Computed values

Crystal & Space group & Functional & Result \\
\hline
As3 Ir1 La8 Te4 & R-3m, No. 166 & r²SCAN+rVV10 & 11 component of the elastic stiffness tensor in Voigt notation 102 GPa; 12 component of the elastic stiffness tensor in Voigt notation 35.9 GPa; 13 component of the elastic stiffness tensor in Voigt notation 44.2 GPa; 33 component of the elastic stiffness tensor in Voigt notation 93.1 GPa; 44 component of the elastic stiffness tensor in Voigt notation 44.7 GPa; 14 component of the elastic stiffness tensor in Voigt notation -16.1 GPa \\
GeH4 & P212121 & r2SCAN & r²SCAN bandgap excluding SOC 6.47 eV \\
In3 Ni2 Y1 & Cmcm, No. 63 & r2SCAN & absorption cross section per particle volume (C_abs/V) for a small sphere immersed in water, 400 to 700 nm 15 μm²/μm³; absorption cross section per particle volume (C_abs/V) for a small sphere immersed in water, 700 to 1350 nm 4.6 μm²/μm³ \\
Cd1 Cu2 Ge1 Te4 & I-42m, No. 121 & r²SCAN+rVV10 shifted to the HSE06 gap & calculated onset–gap separation (E_onset − E_gap) 0.08 eV; E_onset (direct absorption, α = 10/μm) 1.49 eV; direct-transition absorption coefficient α(589 nm) 31 per μm; limiting efficiency of a 0.5-micrometre-thick solar cell based on the direct absorption spectrum 21.1 % \\